First-principles data

monoclinic LaInF4 (No. 15) by DFT-PBEsol → Debye temperature (elastic) 176.4 K
orthorhombic Nb5Ag (No. 65), +3% uniaxial strain along [100] by HSEsol → electronic density of states near the Fermi level (within about 0.2 eV) 0.683 states/eV per atom